Computed values

## HfSiO4 (I41/amd), P on O's site
r2SCAN meta-GGA results
d_min(P–Si), q = 0: 2.05 Å
off-centre displacement of the P atom at charge 0: 0.14 Å
d_min(P–Si), q = -1: 1.99 Å
off-centre displacement of the P atom at charge -1: 0.47 Å